MgIn on 6H-SiC(0001) | r²SCAN with HSE06 band edges (remark: this method failed its lab check) | electron barrier 1.46 eV | hole barrier 1.45 eV
Cmcm ZrGe2(010) on Pnnm InS(010) | r²SCAN+rVV10 with HSE06 band edges (remark: this method failed a lab check: a barrier's change between two metals on one substrate) | electron barrier 0.95 eV | hole barrier 0.94 eV